Calculated properties

MgZnSSe(10-10) surface (space group P6_3mc), d_slab = 6.9 Å | r2SCAN | electron affinity χ 3.42 eV
Ti5TaCo4 (space group P4/mmm), (110) surface, 4.2 Å film | PBEsol | net magnetic moment μ 0.00 μB/atom
BaSrMg4 (space group F-43m), neutral Ba vacancy, 24-atom cell, from the pure elements | vdW-DF-cx (remark: doubtful: it includes the strain energy of another functional's geometry) | E_f 2.36 eV
AgCrTiS4 (space group P2/m), neutral Cr-on-Ti antisite, 28-atom cell | r2SCAN | average outward displacement of the defect's nearest neighbors -0.026 Å | maximum displacement of a host atom from its unrelaxed position 0.069 Å
InAl5N4P2 (space group Cm), neutral oxygen interstitial (O_i), 36-atom supercell | r2SCAN | average DOS within approximately ±0.4 eV of the Fermi level 0.084 states/eV per atom
InSb5Te9 (space group Cm), 2D form, 2 monolayers | LDA (remark: doubtful) | electron affinity χ 4.87 eV
TaMo3Se4S2Te2 (space group Cm) | rev-vdW-DF2 | average DOS within approximately ±0.4 eV of the Fermi level 0.345 states/eV per atom
YGa5Al (space group P4/mmm), neutral Ga interstitial, 28-atom cell | r²SCAN+SOC | average DOS within approximately ±0.4 eV of the Fermi level 0.362 states/eV per atom
InAl4AsSbP3 (space group Cm) | HSE06 | average distance between Sb and its 4 nearest neighbours 2.622 Å | average distance between P and its 4 nearest neighbours 2.426 Å
Sc4Ir7Ge6 (space group Im-3m), La substituting for Sc, 1 in 8 | HSE06 | substitution energy E_sub 0.98 eV
titanium zinc indium nitride (Ti4ZnInN2) (space group P-6m2), neutral vacancy on the indium sublattice (V_In), 32-atom supercell, elemental reference states | SevenNet-0 (machine-learned potential) | E_f 1.18 eV
rubidium lutetium fluoride (Rb3LuF6) (space group C2/m), (010)-oriented surface, d_slab = 9.9 Å | HISS | electron affinity χ 1.57 eV
intermetallic BaAu2Ga2 (space group I4/mmm), palladium replacing gold (Pd_Au), 1 in every 10 substituted | HSE12s | average DOS within approximately ±0.4 eV of the Fermi level 0.461 states/eV per atom
SrCoGe2 (space group R-3m), (11-20) surface, 4.0 Å film | PBEsol | highest spin moment of any atom 0.000 Bohr magnetons
SrGeP2 (space group I-42d) | r2SCAN | lattice constant a 6.961 Å | unit-cell parameter c 8.028 Å
Al3B5N5P3 (space group Cm), 2D form, 1L nanosheet | HSE06+D3(BJ) (remark: doubtful) | valence band maximum below the vacuum level 5.29 eV
barium copper silicide (BaCuSi) (space group P4/nmm) | PBEsol | average DOS within approximately ±0.4 eV of the Fermi level 0.560 states/eV per atom
BaCaAg2TeSF2 (space group Imm2) | r2SCAN | formation energy per atom -2.15 eV/atom
sodium silver gallium selenide (NaAgGa2Se4) (space group I-4) | SOGGA | calculated band-gap energy 0.97 eV
intermetallic Mg6AuBi2 (space group P-62m), neutral antisite magnesium on the bismuth sublattice (Mg_Bi), 27-atom supercell, elemental reference states | r2SCAN | E_f 1.77 eV
molybdenum cobalt nickel germanide (Mo4CoNi3Ge4) (space group Pm) | PET-OMat-S (machine-learned potential) | formation energy per atom -0.18 eV/atom
intermetallic PtPd2Au(11-20) surface (space group C2/m), d_slab = 4.2 Å | r2SCAN | average nearest-neighbour interatomic distance 2.689 Å | slab thickness d between the centres of the outermost atoms 2.868 Å | closest atom–atom distance 2.488 Å
Bi4Sb2SeTe8, neutral vacancy on the bismuth sublattice (V_Bi) (next to 2 Se and 4 Te) in a sheet, 30-atom supercell, elemental reference states | r²SCAN+D3(BJ)-ATM (remark: doubtful: it includes the strain energy of another functional's geometry) | E_f 2.07 eV
ordered CdS0.75Te0.25 (space group Pm), neutral antisite sulfur on the tellurium sublattice (S_Te), 32-atom supercell, elemental reference states | HSE06 (remark: doubtful: it includes the strain energy of another functional's geometry) | E_f -0.59 eV